Simulation summary

| Crystal | Space group | Case | Theory | Result |
|---|---|---|---|---|
| HfZrN2 | P-6m2 | - | PBEsol | atomic volume 11.6 Å³/atom |
| MoSeTe | - | sheet, two layers, turned 180°, Te over Mo | MACE-MPA-0+D3(BJ) (machine-learned potential) | interlayer binding energy of the bilayer 0.535 J/m^2 |